Computed values

perovskite (SrTiO$_3$)_4 containing 1 Ti-site In and 1 O-site F, lowest-energy configuration found, zero stress, space group P1, pseudocubic axes with a ≤ b ≤ c by PBEsol (remark: not checked against measurements) → unit-cell edge length a 3.907 Å, b-axis length 3.980 Å, cell length c 3.987 Å, volume per formula unit 62.00 Å³, mean interoctahedral B–X–B bond angle 163.8 deg, largest deviation of α, β or γ from 90° 0.3 deg
amorphous In-Ga-Zn oxide (In:Ga:Zn = 4:2:3), O atom (bonded to 2 In and 2 Zn at 1.95 to 2.51 Å), defect-free, quenched sample 1 by LAK on r2SCAN geometries (remark: such values missed their lab check; a learned potential made the glass) → nuclear quadrupole coupling constant C_Q of ¹⁷O -2.98 MHz
non-crystalline HfF$_4$, reaction Hf(HCOO)2* + 2 F* → Hf vacancy + HfF2(HCOO)2(g) at a top Hf atom (originally bonded to 6 F), cell area 1.39 nm² by r2SCAN+rVV10 (remark: not checked against measurements; one site of one small amorphous model) → energy change on desorption of the etch product 3.71 eV
ion-pair dissociation of gaseous Ni(O$_2$CH) into Ni⁺ and O$_2$CH⁻ by electron impact by ωB97M-V//ωB97X-D3(BJ) (remark: not checked against measurements) → thermochemical threshold at 0 K 8.22 eV
gas-phase reaction BiH2(OMe) → BiH3 + HCHO by r2SCAN-D4//PBE0-D3(BJ) (remark: not checked against measurements) → reaction enthalpy at 298 K 89.2 kJ/mol
Mo (Im-3m), Pb_Mo at the (112) CTB by RPBE on r2SCAN geometries (remark: not checked against measurements) → segregation energy at the site closest to the fault plane (negative = bound) -0.334 eV, E$_{seg}$ at the most stable site near the fault, negative for binding -0.334 eV
Si(100)-(2×1), with one OH and one H on each dimer, and every OH on the same side of the row, C atom (in C5H8O2; bonded to H and 2 C) of reacted acetylacetone (enol) (inserted into a surface Si-Si bond), coverage 0.85 per nm² by HSE06 ΔSCF on r2SCAN+rVV10 geometries (remark: other products may be lower) → C 1s core-electron binding energy (CEBE) from the adsorbate-free substrate's vacuum level on a scale anchored to one measured line 288.66 eV
reactant complex of the gas-phase reaction MoH2Cp2 + B(OH)(OSiH3)2 → MoH(OB(OSiH3)2)Cp2 + H2, singlet; second reactant: a molecular model of boron's hydroxyl; surface modeled: silica by ωB97X-D3(BJ) → ΔS(298 K, 1 bar) relative to separated reactants -162.9 J/(mol K), Hirshfeld charge of the first reactant fragment 0.09 e
3C-SiC (F-43m), sodium-on-silicon substitution (Na$_{Si}$), charge q = 0, 2S = 3 by HSE06 (remark: from a small supercell, whose images affect the defect strongly) → onsite force constant Φ$_{ii}$ of the sodium atom along any direction 7.9 eV/Å²
amorphous In-Zn-O with In:Zn = 1:1, In atom (neighbours O at 2.14, 2.17, 2.19, 2.21, 2.22 and 2.35 Å; nearest metal Zn at 2.91 Å; 4.28 Å from the defect) at interstitial H (charge 0; as H on metal; nearest metals Zn at 1.7 Å, In at 2.1 Å, In at 2.4 Å, In at 3.0 Å and In at 3.3 Å) by HSE06 on r2SCAN geometries (remark: a learned potential made the glass; the structure isn't a minimum in HSE06; this form is never the stable one in HSE06) → N$_s$↑ − N$_s$↓ in the atom's PAW sphere -0.002 electrons, p-projected spin density integrated over the atomic PAW sphere 0.001 electrons, d-orbital spin population in the atom's PAW sphere 0.001 electrons
reduced-density amorphous InGaZnO$_4$ (ρ = 5.24 g cm⁻³), Zn atom (bonded to 4 O; 3.16 Å from the defect) at an O vacancy holding one H (charge -1; as H on metal; the missing O was bonded to 1 In, 1 Ga and 1 Zn; nearest metals Ga at 1.8 Å, Zn at 2.1 Å, In at 2.3 Å, Zn at 2.9 Å and Zn at 3.2 Å) by LAK on r2SCAN geometries (remark: such values missed their lab check; a learned potential made the glass; it may ionize in a larger cell; metals trap two of the electrons, and in HSE06 such forms are almost never as stable as charge +1) → ⁶⁷Zn quadrupole coupling C_Q (eQV_zz/h) 20.7 MHz
4-atom Bi cluster on the Ta(110) surface, most stable configuration found, no reaction with the surface by r2SCAN+rVV10 (remark: this method missed its lab check) → per-atom dissociation energy of the supported cluster into isolated adatoms 0.06 eV, energy required to detach a single atom from the cluster onto the bare surface as an isolated adatom 0.07 eV, E$_b$/n relative to isolated gas-phase atoms (positive = bound) 4.30 eV, fragmentation energy, N → 2 + 2 atoms, both fragments adsorbed 0.11 eV
1 ML H(fcc)/Ru(0001), O atom (in CHOS; bonded to C) of reacted COS (turned into CHOS (with H from the slab, on Ru)), areal coverage of 0.99 per square nanometer by r2SCAN on r2SCAN+rVV10 geometries (remark: other products may be lower; a charge-transfer final state, so the main line may lie higher) → Bader charge of O with the core hole (hole charge included) -0.72 e, Bader electrons gained by the adsorbate upon core-hole creation (overestimates the charge transfer) 0.84
adsorbed Mo monomer on a pseudomorphic Pt double layer on Ir(111) by r2SCAN+rVV10 (remark: functionals disagree on its spin; the added element's arrangement is assumed) → nearest Pt neighbor distance at the minimum-energy binding site 2.52 Å, height h at the preferred adsorption site, above the top atom of the clean surface 2.01 Å, Bader charge at the most stable site 0.92 e, adatom local spin magnetic moment, magnitude, by Hirshfeld analysis at the energetically most favorable site 2.90 μB, energy cost of moving from the fcc to the hcp hollow 0.043 eV
[CoF$_6$]3- in aqueous media, octahedrally coordinated, singlet spin state by ωB97M-V/SMD//B3LYP-D4 with no outer waters (remark: a species may have a lower form) → Co-F bond order (Wiberg) 0.35
(0001)-oriented α-quartz (SiO$_2$) with 9.7 × 10¹⁴ geminal surface hydroxyls per cm², etch step (*O)SiF3 + Cl2(g) → *OCl + SiClF3(g) (Cl2 breaking the last Si-O back bond; once the site has reacted with 1 HF), in-plane cell area of 1.44 nm² by HSE06-D3(BJ)//r2SCAN+rVV10 with a ωB97M-V cluster correction (remark: not checked against measurements) → adsorption energy E$_{ads}$ before reaction (negative = exothermic) -0.20 eV, ΔE$_{rxn}$ with reactants and products at infinite separation 1.60 eV, energy change on forming the adsorbed products from the separated reactants 1.16 eV, desorption energy E$_{des}$ of the volatile product 0.44 eV